Relaxed structures from a DFT study of cyclo[CH2CH2CH2CHCH] adsorbed on Ir(100)

They can include metastable forms and reference structures, such as a clean host or a free molecule. Learned potentials proposed many of the starting structures, and made any amorphous part.

A slab (C5H8Ir80), relaxed in rev-vdW-DF2 with the first 48 atoms held:
93
Lattice="10.9144 0 0 0 10.9144 0 0 0 25" pbc="T T F"
Ir 0 0 6
Ir 2.729 0 6
Ir 5.457 0 6
Ir 8.186 0 6
Ir 0 2.729 6
Ir 2.729 2.729 6
Ir 5.457 2.729 6
Ir 8.186 2.729 6
Ir 0 5.457 6
Ir 2.729 5.457 6
Ir 5.457 5.457 6
Ir 8.186 5.457 6
Ir 0 8.186 6
Ir 2.729 8.186 6
Ir 5.457 8.186 6
Ir 8.186 8.186 6
Ir 1.364 1.364 7.929
Ir 4.093 1.364 7.929
Ir 6.822 1.364 7.929
Ir 9.55 1.364 7.929
Ir 1.364 4.093 7.929
Ir 4.093 4.093 7.929
Ir 6.822 4.093 7.929
Ir 9.55 4.093 7.929
Ir 1.364 6.822 7.929
Ir 4.093 6.822 7.929
Ir 6.822 6.822 7.929
Ir 9.55 6.822 7.929
Ir 1.364 9.55 7.929
Ir 4.093 9.55 7.929
Ir 6.822 9.55 7.929
Ir 9.55 9.55 7.929
Ir 0 0 9.859
Ir 2.729 0 9.859
Ir 5.457 0 9.859
Ir 8.186 0 9.859
Ir 0 2.729 9.859
Ir 2.729 2.729 9.859
Ir 5.457 2.729 9.859
Ir 8.186 2.729 9.859
Ir 0 5.457 9.859
Ir 2.729 5.457 9.859
Ir 5.457 5.457 9.859
Ir 8.186 5.457 9.859
Ir 0 8.186 9.859
Ir 2.729 8.186 9.859
Ir 5.457 8.186 9.859
Ir 8.186 8.186 9.859
Ir 1.364 1.362 11.816
Ir 4.093 1.362 11.815
Ir 6.822 1.372 11.811
Ir 9.55 1.362 11.815
Ir 1.364 4.093 11.811
Ir 4.097 4.095 11.815
Ir 6.822 4.093 11.816
Ir 9.546 4.095 11.815
Ir 1.364 6.82 11.829
Ir 4.093 6.823 11.831
Ir 6.822 6.819 11.818
Ir 9.55 6.823 11.831
Ir 4.089 9.544 11.833
Ir 6.822 9.549 11.816
Ir 9.554 9.544 11.833
Ir 1.364 9.555 11.83
Ir 5.47 0.004 13.633
Ir 8.173 0.004 13.633
Ir -0.001 2.737 13.636
Ir 2.729 2.737 13.636
Ir 5.457 2.729 13.64
Ir 8.187 2.729 13.64
Ir 2.73 5.442 13.635
Ir 10.913 5.442 13.635
Ir 5.458 5.456 13.64
Ir 8.185 5.456 13.64
Ir 5.468 8.187 13.645
Ir 8.175 8.188 13.645
Ir 2.748 0.031 13.656
Ir 10.895 0.031 13.656
Ir 0.017 8.195 13.696
Ir 2.712 8.195 13.695
C 0.607 8.36 15.74
C 2.121 8.357 15.74
H 0.009 10.502 15.696
H 2.728 10.496 15.699
H 2.559 7.448 16.179
H 0.165 7.452 16.18
C 0.168 9.645 16.438
C 2.564 9.641 16.44
H 3.528 9.547 16.958
H 10.116 9.556 16.955
C 1.366 10.036 17.311
H 1.368 0.182 17.602
H 1.364 9.428 18.233

A slab (C5H8Ir80), relaxed in rev-vdW-DF2 with the first 48 atoms held:
93
Lattice="10.9144 0 0 0 10.9144 0 0 0 25" pbc="T T F"
Ir 0 0 6
Ir 2.729 0 6
Ir 5.457 0 6
Ir 8.186 0 6
Ir 0 2.729 6
Ir 2.729 2.729 6
Ir 5.457 2.729 6
Ir 8.186 2.729 6
Ir 0 5.457 6
Ir 2.729 5.457 6
Ir 5.457 5.457 6
Ir 8.186 5.457 6
Ir 0 8.186 6
Ir 2.729 8.186 6
Ir 5.457 8.186 6
Ir 8.186 8.186 6
Ir 1.364 1.364 7.929
Ir 4.093 1.364 7.929
Ir 6.822 1.364 7.929
Ir 9.55 1.364 7.929
Ir 1.364 4.093 7.929
Ir 4.093 4.093 7.929
Ir 6.822 4.093 7.929
Ir 9.55 4.093 7.929
Ir 1.364 6.822 7.929
Ir 4.093 6.822 7.929
Ir 6.822 6.822 7.929
Ir 9.55 6.822 7.929
Ir 1.364 9.55 7.929
Ir 4.093 9.55 7.929
Ir 6.822 9.55 7.929
Ir 9.55 9.55 7.929
Ir 0 0 9.859
Ir 2.729 0 9.859
Ir 5.457 0 9.859
Ir 8.186 0 9.859
Ir 0 2.729 9.859
Ir 2.729 2.729 9.859
Ir 5.457 2.729 9.859
Ir 8.186 2.729 9.859
Ir 0 5.457 9.859
Ir 2.729 5.457 9.859
Ir 5.457 5.457 9.859
Ir 8.186 5.457 9.859
Ir 0 8.186 9.859
Ir 2.729 8.186 9.859
Ir 5.457 8.186 9.859
Ir 8.186 8.186 9.859
Ir 1.371 1.357 11.802
Ir 4.101 1.358 11.808
Ir 6.838 1.386 11.837
Ir 9.552 1.369 11.815
Ir 1.359 4.092 11.816
Ir 4.089 4.093 11.81
Ir 6.816 4.093 11.82
Ir 9.549 4.094 11.848
Ir 1.343 6.805 11.837
Ir 4.091 6.822 11.812
Ir 6.835 6.808 11.833
Ir 9.55 6.826 11.821
Ir 1.37 9.541 11.808
Ir 4.096 9.547 11.818
Ir 6.821 9.552 11.812
Ir 9.55 9.553 11.81
Ir 0.042 2.687 13.623
Ir 2.735 2.722 13.633
Ir 5.431 2.725 13.638
Ir 2.74 5.455 13.637
Ir 5.437 5.46 13.631
Ir 0.003 8.211 13.638
Ir 2.732 8.186 13.638
Ir 5.456 8.187 13.641
Ir 8.183 8.206 13.631
Ir 0.006 10.908 13.633
Ir 2.731 10.912 13.633
Ir 5.457 10.911 13.638
Ir 8.188 10.903 13.637
Ir 8.169 2.668 13.719
Ir 0.06 5.474 13.718
Ir 8.131 5.511 13.754
H 8.815 3.15 15.432
H 10.485 4.843 15.437
C 8.359 4.234 15.464
C 9.396 5.282 15.468
H 6.37 4.255 16.393
H 7.019 6.591 16.427
H 9.348 7.267 16.405
C 7.422 4.467 16.639
C 9.148 6.212 16.646
C 7.676 5.94 17.025
H 7.716 3.786 17.46
H 9.827 5.923 17.469
H 7.475 6.134 18.087

A slab (C5H8Ir80), relaxed in rev-vdW-DF2 with the first 48 atoms held:
93
Lattice="10.9144 0 0 0 10.9144 0 0 0 25" pbc="T T F"
Ir 0 0 6
Ir 2.729 0 6
Ir 5.457 0 6
Ir 8.186 0 6
Ir 0 2.729 6
Ir 2.729 2.729 6
Ir 5.457 2.729 6
Ir 8.186 2.729 6
Ir 0 5.457 6
Ir 2.729 5.457 6
Ir 5.457 5.457 6
Ir 8.186 5.457 6
Ir 0 8.186 6
Ir 2.729 8.186 6
Ir 5.457 8.186 6
Ir 8.186 8.186 6
Ir 1.364 1.364 7.929
Ir 4.093 1.364 7.929
Ir 6.822 1.364 7.929
Ir 9.55 1.364 7.929
Ir 1.364 4.093 7.929
Ir 4.093 4.093 7.929
Ir 6.822 4.093 7.929
Ir 9.55 4.093 7.929
Ir 1.364 6.822 7.929
Ir 4.093 6.822 7.929
Ir 6.822 6.822 7.929
Ir 9.55 6.822 7.929
Ir 1.364 9.55 7.929
Ir 4.093 9.55 7.929
Ir 6.822 9.55 7.929
Ir 9.55 9.55 7.929
Ir 0 0 9.859
Ir 2.729 0 9.859
Ir 5.457 0 9.859
Ir 8.186 0 9.859
Ir 0 2.729 9.859
Ir 2.729 2.729 9.859
Ir 5.457 2.729 9.859
Ir 8.186 2.729 9.859
Ir 0 5.457 9.859
Ir 2.729 5.457 9.859
Ir 5.457 5.457 9.859
Ir 8.186 5.457 9.859
Ir 0 8.186 9.859
Ir 2.729 8.186 9.859
Ir 5.457 8.186 9.859
Ir 8.186 8.186 9.859
Ir 1.37 1.358 11.837
Ir 4.09 1.367 11.83
Ir 6.82 1.359 11.833
Ir 9.553 1.365 11.82
Ir 1.359 4.09 11.812
Ir 4.092 4.096 11.808
Ir 6.827 4.094 11.811
Ir 9.552 4.095 11.816
Ir 1.36 6.822 11.81
Ir 4.091 6.822 11.811
Ir 6.823 6.825 11.815
Ir 9.549 6.817 11.815
Ir 4.097 9.549 11.834
Ir 1.37 9.558 11.832
Ir 6.819 9.554 11.836
Ir 9.551 9.551 11.818
Ir 8.2 0 13.646
Ir 0 2.73 13.64
Ir 2.725 2.747 13.635
Ir 8.19 2.733 13.639
Ir 5.462 2.758 13.626
Ir 0.002 5.457 13.639
Ir 2.727 5.453 13.634
Ir 5.457 5.456 13.633
Ir 8.185 5.457 13.639
Ir 2.709 8.157 13.634
Ir 5.466 8.157 13.65
Ir 8.193 8.183 13.638
Ir 10.908 8.183 13.635
Ir 10.905 10.912 13.649
Ir 5.451 0.023 13.695
Ir 2.762 10.895 13.713
C 4.909 0.271 15.764
H 5.062 8.348 15.761
C 3.448 10.829 15.765
H 5.109 1.336 15.963
H 2.671 8.739 15.981
H 2.791 0.7 16.173
C 3.331 9.476 16.492
H 6.682 10.049 16.466
C 4.764 8.962 16.664
C 5.624 10.222 16.71
H 4.894 8.286 17.521
H 2.863 9.648 17.479
H 5.588 10.662 17.726

A slab (C5H8Ir80), relaxed in rev-vdW-DF2 with the first 48 atoms held:
93
Lattice="10.9144 0 0 0 10.9144 0 0 0 25" pbc="T T F"
Ir 0 0 6
Ir 2.729 0 6
Ir 5.457 0 6
Ir 8.186 0 6
Ir 0 2.729 6
Ir 2.729 2.729 6
Ir 5.457 2.729 6
Ir 8.186 2.729 6
Ir 0 5.457 6
Ir 2.729 5.457 6
Ir 5.457 5.457 6
Ir 8.186 5.457 6
Ir 0 8.186 6
Ir 2.729 8.186 6
Ir 5.457 8.186 6
Ir 8.186 8.186 6
Ir 1.364 1.364 7.929
Ir 4.093 1.364 7.929
Ir 6.822 1.364 7.929
Ir 9.55 1.364 7.929
Ir 1.364 4.093 7.929
Ir 4.093 4.093 7.929
Ir 6.822 4.093 7.929
Ir 9.55 4.093 7.929
Ir 1.364 6.822 7.929
Ir 4.093 6.822 7.929
Ir 6.822 6.822 7.929
Ir 9.55 6.822 7.929
Ir 1.364 9.55 7.929
Ir 4.093 9.55 7.929
Ir 6.822 9.55 7.929
Ir 9.55 9.55 7.929
Ir 0 0 9.859
Ir 2.729 0 9.859
Ir 5.457 0 9.859
Ir 8.186 0 9.859
Ir 0 2.729 9.859
Ir 2.729 2.729 9.859
Ir 5.457 2.729 9.859
Ir 8.186 2.729 9.859
Ir 0 5.457 9.859
Ir 2.729 5.457 9.859
Ir 5.457 5.457 9.859
Ir 8.186 5.457 9.859
Ir 0 8.186 9.859
Ir 2.729 8.186 9.859
Ir 5.457 8.186 9.859
Ir 8.186 8.186 9.859
Ir 1.365 1.36 11.815
Ir 4.091 1.368 11.815
Ir 6.823 1.365 11.812
Ir 9.555 1.365 11.81
Ir 1.363 4.094 11.818
Ir 4.095 4.097 11.836
Ir 6.818 4.092 11.834
Ir 9.544 4.101 11.832
Ir 1.362 6.823 11.82
Ir 4.095 6.816 11.833
Ir 6.824 6.824 11.83
Ir 9.545 6.815 11.837
Ir 9.556 9.547 11.812
Ir 1.363 9.552 11.816
Ir 4.087 9.551 11.811
Ir 6.822 9.553 11.808
Ir 2.73 0 13.639
Ir 10.913 0 13.639
Ir 0.006 2.726 13.635
Ir 2.721 2.726 13.638
Ir 5.449 2.7 13.65
Ir 8.206 2.7 13.634
Ir 0.009 5.455 13.648
Ir 2.714 5.457 13.646
Ir 0 8.187 13.64
Ir 2.724 8.19 13.639
Ir 5.452 8.215 13.626
Ir 8.189 8.205 13.635
Ir 5.457 10.913 13.633
Ir 8.187 10.91 13.633
Ir 8.153 5.439 13.712
Ir 5.464 5.479 13.695
H 5.852 2.887 15.766
C 7.468 5.37 15.763
C 6.007 5.726 15.764
H 8.237 3.275 15.959
H 5.807 6.791 15.963
H 8.125 6.154 16.174
C 7.587 4.014 16.483
H 4.236 4.588 16.47
C 6.154 3.503 16.666
C 5.295 4.763 16.712
H 6.028 2.83 17.525
H 8.07 4.176 17.465
H 5.332 5.205 17.727

A slab (C5H8Ir80), relaxed in rev-vdW-DF2 with the first 48 atoms held:
93
Lattice="10.9144 0 0 0 10.9144 0 0 0 25" pbc="T T F"
Ir 0 0 6
Ir 2.729 0 6
Ir 5.457 0 6
Ir 8.186 0 6
Ir 0 2.729 6
Ir 2.729 2.729 6
Ir 5.457 2.729 6
Ir 8.186 2.729 6
Ir 0 5.457 6
Ir 2.729 5.457 6
Ir 5.457 5.457 6
Ir 8.186 5.457 6
Ir 0 8.186 6
Ir 2.729 8.186 6
Ir 5.457 8.186 6
Ir 8.186 8.186 6
Ir 1.364 1.364 7.929
Ir 4.093 1.364 7.929
Ir 6.822 1.364 7.929
Ir 9.55 1.364 7.929
Ir 1.364 4.093 7.929
Ir 4.093 4.093 7.929
Ir 6.822 4.093 7.929
Ir 9.55 4.093 7.929
Ir 1.364 6.822 7.929
Ir 4.093 6.822 7.929
Ir 6.822 6.822 7.929
Ir 9.55 6.822 7.929
Ir 1.364 9.55 7.929
Ir 4.093 9.55 7.929
Ir 6.822 9.55 7.929
Ir 9.55 9.55 7.929
Ir 0 0 9.859
Ir 2.729 0 9.859
Ir 5.457 0 9.859
Ir 8.186 0 9.859
Ir 0 2.729 9.859
Ir 2.729 2.729 9.859
Ir 5.457 2.729 9.859
Ir 8.186 2.729 9.859
Ir 0 5.457 9.859
Ir 2.729 5.457 9.859
Ir 5.457 5.457 9.859
Ir 8.186 5.457 9.859
Ir 0 8.186 9.859
Ir 2.729 8.186 9.859
Ir 5.457 8.186 9.859
Ir 8.186 8.186 9.859
Ir 1.365 1.368 11.834
Ir 4.092 1.363 11.811
Ir 6.818 1.363 11.808
Ir 9.548 1.361 11.83
Ir 1.361 4.09 11.836
Ir 4.089 4.094 11.815
Ir 6.82 4.099 11.811
Ir 9.556 4.091 11.833
Ir 1.363 6.823 11.818
Ir 4.097 6.82 11.815
Ir 6.819 6.823 11.816
Ir 9.549 6.824 11.82
Ir 4.092 9.546 11.81
Ir 6.824 9.545 11.812
Ir 1.357 9.556 11.832
Ir 9.556 9.555 11.837
Ir 2.757 2.737 13.65
Ir 5.458 2.729 13.633
Ir 8.157 2.734 13.626
Ir 0 5.471 13.646
Ir 2.731 5.464 13.638
Ir 5.457 5.456 13.639
Ir 8.182 5.461 13.639
Ir 0.002 8.177 13.649
Ir 2.731 8.18 13.635
Ir 5.458 8.188 13.639
Ir 8.184 8.186 13.64
Ir 2.757 10.895 13.634
Ir 5.461 10.913 13.633
Ir 8.167 10.911 13.635
Ir 0.019 0.033 13.712
Ir 10.892 2.721 13.696
C 0.082 0.716 15.764
C 10.64 2.178 15.763
H 2.562 2.329 15.767
H 9.575 2.378 15.96
H 2.172 10.857 15.975
H 10.21 0.06 16.172
C 1.434 0.597 16.491
H 0.862 3.949 16.47
C 1.947 2.03 16.668
C 0.687 2.89 16.712
H 1.264 0.123 17.475
H 2.621 2.159 17.527
H 0.244 2.853 17.727
